## a 6-atom Ta cluster on monolayer WSe2, lowest flat-lying form
r2SCAN+rVV10 results
shortest Ta-Ta distance within the cluster: 2.38 Å
shortest distance to a surface Se atom: 2.57 Å
net Bader charge on the cluster: 1.36 e
net Hirshfeld spin moment on the cluster: 2.2 μB
adhesion energy against the free cluster frozen in this shape (positive if bound): 5.13 eV

## In-Zn-O in the amorphous phase (In:Zn at. ratio 1:2), O atom (neighbours Zn at 2.04 Å (which has 5 O), In at 2.10 Å (5 O), In at 2.15 Å (6 O); 3.18 Å from the defect) at an O vacancy (charge +1; the missing O was bonded to 2 In and 1 Zn; nearest metals Zn at 1.7 Å, In at 2.1 Å, In at 2.1 Å, Zn at 2.9 Å and Zn at 3.2 Å)
r2SCAN results
remark: a learned potential made the glass; this form is never the stable one in HSE06
net s spin on the atom (in its PAW sphere): 0.003 electrons
net p spin on the atom (in its PAW sphere): 0.069 electrons

## Ruddlesden-Popper Sr5Ti4O13, (001) film at 0% biaxial strain, space group Ccce
HSE06 on r2SCAN+rVV10 geometries results
remark: not checked against measurements
calculated band gap: 3.38 eV

## loss of one Cl atom from adsorbed AlHCl2 to the Ir(111) surface, leaving AlHCl* and Cl*
harmonic transition-state theory on optB88-vdW//rev-vdW-DF2 results
remark: the same calculation in rev-vdW-DF2 missed its lab check on barriers; a bond is so stretched that an adsorbate may be little more than its pieces
log10 of the forward rate constant in s⁻¹ (200 °C): 9.0
log10 of the forward rate constant in s⁻¹ (300 °C): 9.7
log10 of the forward rate constant in s⁻¹ (400 °C): 10.1
log10 of the backward rate constant in s⁻¹ (300 °C, per site at unit coverages): 10.9

## gas-phase dissociation Mo(CO)4(NMe3) → Mo(CO)3(NMe3) + CO
ωB97M-V//ωB97X-D3(BJ) results
remark: not checked against measurements
bond dissociation energy at 0 K: 1.43 eV

## zinc-blende BAs, Ru in an interstitial position
r2SCAN with HSE06 band edges results
remark: a lower state may be missing; such peaks were too low in GaN
emission peak if radiative (electron capture at charge +1): 1.06 eV

## In-Zn-O in the amorphous phase (In:Zn at. ratio 1:3), O atom (bonded to 2 In and 2 Zn; 2.99 Å from the defect) at interstitial H (charge -1; as H on metal; nearest metals Zn at 1.7 Å, Zn at 1.7 Å, Zn at 2.6 Å, Zn at 2.6 Å and Zn at 2.7 Å)
r2SCAN results
remark: such values missed their lab check; a learned potential made the glass; usually not the lowest form at this charge
quadrupole coupling C_Q of ¹⁷O: -2.82 MHz
field-gradient asymmetry η: 0.83

## Al3Ti (space group #139), Ni diffusion by exchange with a vacancy, on Al's site, paired with a vacancy of Al
RPBE on r2SCAN geometries results
remark: not checked against measurements; the host rearranges differently round the pair and the lone vacancy
solute-vacancy binding energy (positive if they attract): 0.26 eV

## O⁻ production by DEA to gas-phase TaOF2 with TaF2 as the neutral fragment
CCSD(T)//ωB97X-D3(BJ) results
remark: not checked against measurements; a ground state's spin is unsure
thermochemical threshold energy at 0 K: 6.62 eV

## the aqueous cleavage of the Ge-Si bond of GeH2(OH)-SiH3 (a cluster model of SiGe) by HF, 3 further explicit waters, etchant at 1 mol/L, an alternative to the lowest path found, associative path
LC-ωPBE-D3(BJ)/SMD//B3LYP-D4 results
remark: this method missed its lab check; ωB97M-V's barriers for Ge and SiGe are far above those from measured etch rates
Gibbs energy barrier at 25 °C (largest rise from the reactants or any minimum reached first): 165.9 kJ/mol

## surface decomposition of TiBr3* to TiBr2* + Br* on the Si termination of TiSi2(111) in the C54 phase
optB88-vdW//rev-vdW-DF2 results
remark: this method puts whole depositions too far uphill
reaction energy (each species adsorbed separately): -0.06 eV

## bare amorphous InGaZnO4, surface Zn atom (bonded to 3 O, and to O of the adsorbate; 1.7 Å below the adsorbate-free surface's top heavy atom) beside intact adsorbed RuO4, coverage 0.86 per nm²
r2SCAN ΔSCF on r2SCAN+rVV10 geometries results
remark: its lab check passed, but had no case like this; one small patch, and a learned potential made the glass
core-level Zn 2p3/2 binding-energy shift (relative to the substrate's own line): 0.58 eV
initial-state part of the Zn 2p3/2 shift (relative to the substrate's own line): 0.73 eV
final-state (screening) part of the Zn 2p3/2 shift (relative to the substrate's own line): -0.15 eV

## SiO2(101) (α-cristobalite, 4.9 single silanols/nm²), band of the Si-O stretch of OH bonded to Si (mixed with the motion of the slab's own bonds; bend of OH bonded to Si; the highest in wavenumber of 3 such; one mode per cell) at the reacting site after the step O-H* + Si(nPr)(OMe)3 → O-Si(nPr)(OMe)2* + MeOH, 1.6 nm² cell
rev-vdW-DF2 results
remark: such values missed their lab check in r2SCAN+rVV10; the product may have lower forms
harmonic wavenumber: 985 cm-1

## the reaction cyclo[CH2CH2CH2CH2CH]* → cyclo[CH2CH2CH2CHCH]* + H* on Si-terminated TiSi(210) (axes b < c < a)
rev-vdW-DF2 results
remark: this method missed its lab check
activation barrier from the adsorbed reactant: 0.52 eV

## bare (0001) face of ruthenium, reaction [C6H15O3Si]* + Ru(tmm)(CO)3 → [C6H15O3Si]Ru(tmm)(CO)2* + CO (Ru(tmm)(CO)3 = tricarbonyl(trimethylenemethane)ruthenium) at a full inhibitor layer of trimethoxy(propyl)silane (bound by Si(nPr)(OMe)3 → SiC6H15O3* + ½ H2; 1.9 per nm²), 1.57 nm² cell, gas at 10 Pa
transition-state theory on r2SCAN+rVV10 results
remark: not checked against measurements; an unconfirmed saddle; the separated products may be too high; with estimated vibrations
log10 of the net rate per site in s⁻¹, ignoring competing reactions (150 °C): -17.9
log10 of the net rate per site in s⁻¹, ignoring competing reactions (250 °C): -14.7
log10 of the net rate per site in s⁻¹, ignoring competing reactions (350 °C): -12.5

## Na on pristine free-standing 1L h-BN (single atom), where it lands, in a periodic sheet of 72 atoms
r2SCAN+rVV10 results
highest filled level relative to the vacuum (on the atom's side): -3.11 eV
lowest empty level relative to the vacuum (on the atom's side): -1.89 eV

## reactant complex of the gas-phase abstraction CuI + CH3 → Cu + CH3I, doublet
ωB97X-D3(BJ) results
Cu-I distance (bond that the reaction breaks): 2.40 Å
Cu-I Mayer bond order (bond that the reaction breaks): 1.06
C-I distance (bond that the reaction forms): 4.07 Å
C-I Mayer bond order (bond that the reaction forms): 0.07

## α-Al2O3, O interstitial paired with H in an interstitial position, charge +1, C1 symmetry, local vibrational mode: the 4th highest of 4, mainly a stretch of O-O
r2SCAN results
remark: its lab check passed, but had no case like this
harmonic wavenumber: 1010 cm-1
harmonic wavenumber (¹⁸O in place of ¹⁶O at the defect's O): 983 cm-1
harmonic wavenumber (¹⁸O in place of ¹⁶O at an O 1.45 Å from the defect's O): 984 cm-1

## ZrHfO4 (space group #7), H in an interstitial position paired with a substitutional C impurity at the O site, polar orthorhombic phase, Hf and Zr in alternate (001) planes, charge +1, at a 3-fold site of O, C1 symmetry, local vibrational mode: the highest of 4, mainly a stretch of C-H
RPBE at r2SCAN's lattice results
remark: the structure may be metastable in r2SCAN
harmonic wavenumber: 3003 cm-1

## amorphous oxide with a metal composition of In:Ga:Zn = 1:1:2, In atom (bonded to 5 O; 3.82 Å from the defect) at interstitial H (charge +1; as a hydroxyl; nearest metals Ga at 2.3 Å, Zn at 2.4 Å, Ga at 2.7 Å, Zn at 2.9 Å and Ga at 3.6 Å)
HSE06 on r2SCAN geometries results
remark: such values missed their lab check, which had only other elements; a learned potential made the glass
quadrupole coupling C_Q of ¹¹⁵In: -330 MHz

## gaseous ZrCl2(NH2), name: amidodichlorozirconium
binary-encounter-Bethe (BEB) theory on Hartree-Fock orbitals with an ωB97M-V threshold results
remark: not checked against measurements; Hartree-Fock's electronic state may differ from DFT's
electron-impact ionization rate coefficient (Maxwellian electrons, kT = 2 eV): 5.4e-16 m³/s
electron-impact ionization rate coefficient (Maxwellian electrons, kT = 3 eV): 3.5e-15 m³/s
electron-impact ionization rate coefficient (Maxwellian electrons, kT = 5 eV): 2e-14 m³/s
electron-impact ionization rate coefficient (Maxwellian electrons, kT = 10 eV): 9.7e-14 m³/s

## near-interface V_Si in the Si(001)/SiO2 system, interface model 3, 0.6 Å into the Si from interface 2, at a site bonded to 2 O + 2 Si
HSE06 results
remark: one site in one model; a metastable level; includes a wider rearrangement of the stack; not converged with the cell's size; this method missed its lab check
vertical level above valence band of Si (charge -1 to -2): 1.28 eV
relaxation energy after the vertical transition (charge -1 to -2): 0.23 eV
mass-weighted displacement ΔQ between the charge states (-1/-2): 2.6 amu^½ Å

## molybdenite (MoS2) (space group #194), substitutional Zr impurity at the Mo site
r2SCAN+rVV10 results
Bader charge of the Zr atom (defect charge 0): 1.89 e
Bader charge of the Zr atom (defect charge -1): 1.87 e
Bader charge of the Zr atom (defect charge -2): 1.84 e

## an isolated pair of neutral Zr and In atoms, lowest electronic state found, relative to the separate atoms
scalar-relativistic Hartree-Fock results
remark: not checked against measurements
interaction energy (1.3 Å apart): 70.27 eV
interaction energy (1.4 Å apart): 48.85 eV
interaction energy (1.5 Å apart): 34.24 eV
interaction energy (1.6 Å apart): 24.18 eV
interaction energy (1.8 Å apart): 12.14 eV
interaction energy (2 Å apart): 5.585 eV

## AlCl3 on rutile GeO2(110) with a fluorinated surface of 5.6 terminal and 5.6 bridging F per nm², coverage 0.93 per nm², intact
r2SCAN+rVV10 results
remark: the gap nearly closes, so it's sensitive to the cell and method; at best metastable, as a reacted form is lower in r2SCAN+rVV10
deformation energy of the surface: 0.19 eV
deformation energy of the adsorbate: 0.28 eV
interaction energy of the deformed adsorbate and surface: -1.45 eV
nonlocal dispersion term of the adsorption energy: -0.33 eV
zero-point energy change on adsorption: 0.02 eV
highest harmonic wavenumber of the adsorbate: 567 cm-1

## gaseous MoO2Cl(OiPr), name: chloro(isopropoxo)dioxomolybdenum
B2GP-PLYP-D3(BJ)//ωB97X-D3(BJ) results
remark: not checked against measurements; the ion is at best metastable
adiabatic ionization energy: 10.19 eV

## free-standing SnO2(110) thin film (rutile, P42/mnm, 8 cation layers), bare
one-shot HSE06 on r2SCAN+rVV10 orbitals and geometries results
remark: not checked against measurements; a one-shot gap may be too wide; the k-mesh can miss a band edge
electron affinity (from the bulk band edge, mean of both faces): 6.29 eV

## Al3Sc (space group Pm-3m), Al-Sc divacancy
PBEsol results
remark: the same calculation in r2SCAN missed its lab check on diffusion in compounds; a lower path may exist
migration barrier: 1.83 eV
activation energy of diffusion, formation plus migration (stoichiometric crystal at 300 °C): 4.41 eV

## L12 Ir3Hf, r2SCAN structure
r2SCAN + Boltzmann transport with a constant relaxation time results
remark: this method missed its lab check on Hall coefficients for a constant mean free path
ordinary weak-field Hall coefficient at 295 K (negative if electron-like): 2.12 ×10⁻¹⁰ m³/C

## amorphous oxide with a metal composition of In:Ga:Zn = 3:1:2, O atom (bonded to 1 In, 1 Ga and 1 Zn; 2.86 Å from the defect) at an O vacancy holding one H (charge +1; as H on metal; the missing O was bonded to 1 In, 1 Ga and 2 Zn; nearest metals Zn at 2.0 Å, Zn at 2.0 Å, In at 2.5 Å, Ga at 2.9 Å and Ga at 3.2 Å)
r2SCAN results
remark: not checked against measurements; a learned potential made the glass; without the cell's charged background, about 0.2 eV higher per unit of positive charge; with the core hole its sign may differ
initial-state O 1s binding-energy shift (relative to its element's mean in the defect-free film): 0.18 eV
initial-state O 1s binding-energy shift (relative to the same atom without the defect): 0.03 eV

## cation–anion co-doped tetragonal Hf0.5Zr0.5O2 (P42/nmc) with Gd on 6.25% of cation sites and F on 3.12% of anion sites, stress-free, one quasi-random Hf15Zr15Gd2O62F2 cell
r2SCAN results
remark: not checked against measurements; the tetragonal cell is distorted, and is tetragonal only on average
mean optical permittivity: 4.78

## Mg-substituted polar orthorhombic HfO2 with Mg on 3.12% of cation sites and 1.56% of the O sites vacant to compensate it, (001) film at 0% biaxial strain, one quasi-random Hf31MgO63 cell, uniform polarization reversal with oxygen crossing the cation planes, through Pbcm
HSE06 on r2SCAN+rVV10 geometries results
remark: not checked against measurements
switching barrier: 188.7 meV per formula unit